Within PET-MAD-S 1.6 (machine-learned potential), ZnRb₄Sb₂ (R3̄m) is found to have a Hill shear modulus of 6.67 GPa, an aggregate Young's modulus Y (VRH) of 16.70 GPa, an elastic modulus C11 of 24.06 GPa, an elastic modulus C12 of 8.85 GPa, an elastic modulus C13 of 2.01 GPa and an elastic modulus C33 of 27.47 GPa.
Pd₃MoTi₄ (P4/mmm) was studied in DFT-PBEsol, where its elastic modulus C33 equals 235.2 GPa, its elastic modulus C44 equals 24.13 GPa, its Poisson's ratio (Hill) equals 0.415, its longitudinal sound velocity vl (polycrystalline) equals 5.137 km/s, its shear sound speed (polycrystalline) equals 1.962 km/s and its ΘD (elastic) equals 267.0 K.